## La4Si3 (space group I-43d)
r2SCAN results
r2SCAN full-QHA average linear CTE at 300 K: 9.6 10⁻⁶/K
degree of cancellation of the positive thermal expansivity contribution by negative-γ phonon modes at T = 300 K (r2SCAN meta-GGA): 0.0 %

## lithium zinc antimonide (space group F-43m)
r2SCAN, fully quasi-harmonic results
r2SCAN full-QHA average linear CTE at 300 K: 19.6 10⁻⁶/K

## potassium hexaboride (space group Pm-3m)
r2SCAN, fully quasi-harmonic results
r2SCAN full-QHA average linear CTE at 300 K: 4.9 10⁻⁶/K

## zinc thioaluminate (space group I-42m)
r2SCAN, fully quasi-harmonic results
r2SCAN full-QHA average linear CTE at 300 K: 6.8 10⁻⁶/K